Calculated properties

HSE06 hybrid DFT run on Y3Ir2NiAl3 (P31m), neutral Y vacancy, 27-atom cell finished: density of states within about 0.4 eV of the Fermi energy = 0.481 states/eV per atom
r2SCAN+D3(BJ)-ATM run on Ga5P2Sb3 (No. 44), (100) surface, 8.3 Å film finished: ionization energy = 5.05 eV
PET-OMAD-S (machine-learned potential) run on Zr6TiBi2 (P-62m) finished: bulk modulus B0 = 93 GPa
HSE06 hybrid DFT run on Zr4CSb2As, (11-20) surface slab, about 7 Å thick, with Sn for the outermost Sb finished: calculated band-gap energy = 0.00 eV